First-principles data

Crystal & Case & Functional & Remark & Thermodynamic transition level ε(+2/+1) referenced to the valence band maximum of monoclinic HfO$_2$ [eV] & Thermodynamic transition level ε(+1/0) referenced to the valence band maximum of monoclinic HfO$_2$ [eV] \\
\hline
O vacancy near the interface of the (001) face of monoclinic HfO$_2$ on amorphous SiO$_2$ & d = 0.6 Å from interface 1 into a-SiO$_2$, first shell 1 Hf / 1 Si & r2SCAN meta-GGA & one site in one model; a metastable level in HSE06; the same calculation in HSE06 missed its lab check & 4.06 & 2.63 \\